Simulation summary

1. alpha-CaH$_2$(100) surface: r2SCAN+rVV10 surface energy 0.74 J/m2
2. monoclinic ZnBa$_2$O$_3$(11-1) surface (C2/c, No. 15): r2SCAN surface energy 0.73 J/m2
3. BS (R3m), (01-18) surface: r2SCAN+rVV10 (remark: may be polar) surface energy 1.01 J/m2
4. trigonal SnPb$_3$O$_8$(10-10) surface (P3$_2$21, No. 154): r2SCAN surface energy 0.18 J/m2